Simulation summary

We ran r2SCAN+rVV10 on a Ni-for-Fe substitution in L12 Fe₃Ge (1 in every 24 substituted) (remark: doubtful: it includes the strain energy of another functional's geometry) and found that its substitution energy E_sub is 0.06 eV.

We ran DFT-PBEsol on a C-for-N substitution (next to 1 Nb, 3 Ta and 2 V) in orthorhombic Ta₂NbVN₄ [Pmm2] (1 in every 16 substituted) and found that its substitution energy E_sub is 1.91 eV.

When Ca substituting for Ba (site 3 of 3) in Ba4Ta2O9 [P63/m] (1 in 8) is calculated with SOGGA11 (remark: doubtful: it includes the strain energy of another functional's geometry), the substitution energy E_sub is -0.09 eV.

When a Pt-for-Pd substitution (8-fold site) in tetragonal Pd₄CuIn₃ [P4/mmm] (1 in every 16 substituted) is calculated with DFT-r2SCAN, the substitution energy E_sub is 0.12 eV.

We ran r2SCAN-L on a Te-for-As substitution (site 1 of 3) in tetragonal Ga₄AlAs₅ [I4̄m2] (1 in every 15 substituted) (remark: doubtful: it includes the strain energy of another functional's geometry) and found that its substitution energy E_sub is 1.32 eV.

We ran rev-vdW-DF2 on a Ta-for-Zr substitution in tetragonal Zr₄PtGa [I422] (1 in every 16 substituted) (remark: doubtful: it includes the strain energy of another functional's geometry) and found that its substitution energy E_sub is 0.69 eV.

We ran DFT-HSE06 on a Cl-for-N substitution in tetragonal CuPN₂ [I4̄2d] (1 in every 16 substituted) and found that its substitution energy E_sub is 5.08 eV.

We ran DFT-HSE06 on a Sb-for-Bi substitution in tetragonal Ga₃Bi [P4mm] (1 in every 8 substituted) and found that its substitution energy E_sub is -0.07 eV.

When a Cl-for-Br substitution in rhombohedral CsBeBr₃ [R3m] (1 in every 27 substituted) is calculated with DFT (LDA) (remark: doubtful: it includes the strain energy of another functional's geometry), the substitution energy E_sub is -0.41 eV.

When Si substituting for Ga (site 1 of 3) in Ca3Ga5 [P21/m] (1 in 20) is calculated with r2SCAN+SOC (remark: doubtful: it includes the strain energy of another functional's geometry), the substitution energy E_sub is 0.06 eV.

When Sn substituting for Sb in Sr4SbTe3 [Pm-3m] (1 in 4) is calculated with MACE-MPA-0 (machine-learned potential), the substitution energy E_sub is 1.13 eV.

We ran DFT-r2SCAN on As substituting for Sn in CaYSn2 [P4/mmm] (1 in 16) and found that its substitution energy E_sub is -0.55 eV.